crystal & space group & system & method & remark & result \\
\hline
Bi-doped 4H-SiC (P6₃mc, 1.0×10²¹ cm⁻³, 2.08% of C sites substituted) & - & neutral dopant in a periodic supercell, hexagonal site with 4 Si neighbors, undoped r2SCAN lattice parameters, 3m site symmetry, without SOC & r²SCAN & not checked against measurements; another form is close in energy, and other methods may prefer it; the valence band edge is ill-defined & calculated average position of the impurity-derived gap band with respect to the valence band top 0.20 eV; calculated offset from the valence band maximum to the bottom of the in-gap dopant band -0.03 eV; calculated energy above the VBM of the top of the impurity band in the bandgap 0.41 eV; filling factor of the impurity band within the energy gap 100 %; projection of the in-gap impurity band onto the Bi atom 27 %; percentage of the dopant-induced band in the gap residing on the atoms next to bismuth 13 % \\
gas-phase dissociative ionization e⁻ + SiCl3(OSiMe3) → SiCl2(OSiMe3) + Cl⁺ + 2 e⁻ & - & - & B2GP-PLYP-D3(BJ)//ωB97X-D3(BJ) & not checked against measurements & thermodynamic energy threshold E$_{thr}$ at 0 K 17.64 eV \\
initial complex formed between RhCl(CO)$_2$ and CH$_3$OH in the gas phase before protolytic cleavage to Rh(CH$_3$O)(CO)$_2$ and HCl & - & total electron spin 0 & ωB97X-D3(BJ) & - & r(Rh–Cl) of the scissile bond 2.32 Å; MBO of the Rh–Cl bond that breaks in the reaction 0.70; r(H–O) of the scissile bond 0.98 Å; MBO of the H–O bond that breaks in the reaction 0.90; Rh-O bond distance (bond that forms during the reaction) 2.14 Å; Mayer bond order of the Rh–O bond formed in the reaction 0.32 \\
LiTaO$_3$ & R3c, no. 161 & LiNbO$_3$ prototype, [0001] compression, all other stresses zero & r²SCAN & past the first instability in r2SCAN & energy increase ΔE over the unstrained state at 14% compressive strain 162.1 meV per atom; energy increase ΔE over the unstrained state at 16% compressive strain 213.7 meV per atom; energy increase ΔE over the unstrained state at 18% compressive strain 272.9 meV per atom; energy increase ΔE over the unstrained state at 20% compressive strain 339.4 meV per atom; energy increase ΔE over the unstrained state at 22% compressive strain 412.7 meV per atom; energy increase ΔE over the unstrained state at 24% compressive strain 492.4 meV per atom \\
fragmentation of BHOCH(CH$_2$N(CH$_3$)$_2$)(CH$_3$) adsorbed on Ni(111) into the surface species BH and 1-(dimethylamino)propan-2-olate & - & dmap: 1-dimethylamino-2-propoxide & optB88-vdW//rev-vdW-DF2 & not checked against measurements & reaction energy at infinite separation of the adsorbed species 0.55 eV \\
the gas-phase ion-pair formation e⁻ + HfCl4(NHMe2) → HfCl3(NHMe2)⁺ + Cl⁻ + e⁻ & - & - & B2GP-PLYP-D3(BJ)//ωB97X-D3(BJ) & not checked against measurements & thermodynamic energy threshold E$_{thr}$ at 0 K 7.15 eV \\
bare Co(0001) slab & - & bis(cyclopentadienyl)dihydridomolybdenum adsorbed, 0.84 nm² surface unit cell & transition-state theory on optB88-vdW//r2SCAN+rVV10 & not checked against measurements; crowded by its periodic images; the adsorbed molecule has a nearly broken bond & Arrhenius activation energy for molecular desorption (250 °C) 2.10 eV; 150 °C rate constant for desorption as the intact molecule, as log10(k/s⁻¹) -7.2; 250 °C rate constant for desorption as the intact molecule, as log10(k/s⁻¹) -2.4; 350 °C rate constant for desorption as the intact molecule, as log10(k/s⁻¹) 0.9; 450 °C rate constant for desorption as the intact molecule, as log10(k/s⁻¹) 3.1 \\
isolated neutral F–Ni diatomic system & - & in the lowest electronic state located & scalar-relativistic r2SCAN & - & energy gap between the two lowest electronic configurations found at 0.5 Å 0.69 eV; energy gap between the two lowest electronic configurations found at 0.6 Å 0.07 eV; energy gap between the two lowest electronic configurations found at 0.7 Å 0.42 eV; energy gap between the two lowest electronic configurations found at 0.8 Å 0.24 eV; energy gap between the two lowest electronic configurations found at 0.9 Å 0.14 eV; energy gap between the two lowest electronic configurations found at 1 Å 0.40 eV \\
rutile SnO2 & P42/mnm & Ga on Sn's site next to interstitial H, charge 0, atom: O with 1 H at 0.98 Å, 2 Sn at 2.17 Å and 1 Ga at 2.24 Å, 1.0 Å from the defect & r2SCAN ΔSCF & such values missed their lab check & binding-energy shift of the O 1s photoemission peak from its position in the defect-free material 1.84 eV; initial-state term of ΔE$_B$(O 1s) (defective minus perfect crystal) 1.39 eV; final-state term of the O 1s CLS (referenced to the defect-free bulk) 0.45 eV \\
amorphous In-Ga-Zn oxide (In:Ga:Zn = 4:1:1) & - & In atom (bonded to 6 O at 2.06 to 2.43 Å) (the lower in coupling of 2 such), defect-free, quenched sample 3 & LAK on r2SCAN geometries & such values missed their lab check, which had only other elements; a learned potential made the glass & C_Q (e²qQ/h) of ¹¹⁵In -253 MHz \\
calcium- and zirconium-codoped wurtzite GaN, with 8.33% and 8.33% of cation sites occupied, respectively & - & cell relaxed to zero stress, single Ga$_{40}$Ca$_4$Zr$_4$N$_{48}$ SQS, lowest-energy polarization inversion path found with no imposed uniformity, 48 f.u. & HSE06 on r2SCAN+rVV10 geometries & not checked against measurements & ΔE$_{sw}$ (switching barrier) 84.2 meV per formula unit \\
bare TiN(100) & - & bis(tert-butylimido)bis(dimethylamido)molybdenum adsorbed on a full inhibitor layer of bis(dimethylamino)dimethylsilane (bound by SiMe2(NMe2)2 → SiC4H12N* + C2H6N*; 1.1 per nm²), less one molecule per cell,, 1.78 nm² cell & r2SCAN+rVV10 & not checked against measurements & non-dissociative adsorption energy (negative if bound) -3.60 eV \\
wurtzite-type Al$_{0.67}$Sc$_{0.33}$N substituted with magnesium on 18.8% of the cation sites and compensating nitrogen vacancies on 6.25% of the nitrogen sites & - & zero stress, single Al$_{23}$Sc$_{16}$Mg$_9$N$_{45}$ SQS, monodomain state & HSE06 & not checked against measurements & piezoelectric constant e$_{33}$ 3.29 C m⁻²; piezoelectric constant e$_{31}$ -0.44 C m⁻²; piezoelectric constant e$_{15}$ -0.16 C m⁻²; e31,f piezoelectric coefficient of a substrate-clamped film -3.49 C m⁻² \\
amorphous SiO$_2$ film surface with an areal OH density of 4.1/nm² & - & reaction O-H* + Hf(NMe2)4 → O-Hf(NMe2)3* + HNMe2 (Hf(NMe2)4 = tetrakis(dimethylamido)hafnium) at a full inhibitor layer of methanesulfonic acid (bound by MeSO3H + OH* → CH3SO3* + H2O; 3.4 per nm²), 1.45 nm² surface unit cell & r2SCAN+rVV10 & not checked against measurements; from a constrained structure, not a true saddle; one patch of a glass that a learned potential made; the slab has a lower form & transition-state energy relative to the separated reactants 0.73 eV; energy barrier with respect to the adsorbed state 1.63 eV \\
α-Al$_2$O$_3$ & R-3c, no. 167 & native oxygen interstitial next to a carbon atom occupying an aluminum lattice site, charge state +1, C1 symmetry & HSE06 at r2SCAN's lattice & - & average C–O bond length over 4 bonds to the defect C 1.392 Å; defect bond length d_O-C (2nd shortest) 1.391 Å \\
ZnInGaO$_4$ & R3m, no. 160 & aluminum atom occupying a gallium lattice site, ordered structure, neutral defects, concentration 1 × 10²⁰ cm⁻³, directionally averaged & PBEsol (partly with r2SCAN force constants) + T-matrix and Boltzmann transport & the same calculation in r2SCAN missed its lab check; the real, disordered material conducts heat much less well & lattice thermal conductivity at 300 K with a boundary scattering length of 20 nm 5.24 W/m-K; lattice thermal conductivity at 300 K with a boundary scattering length of 100 nm 9.42 W/m-K; lattice thermal conductivity at 300 K with a boundary scattering length of 1000 nm 16.1 W/m-K \\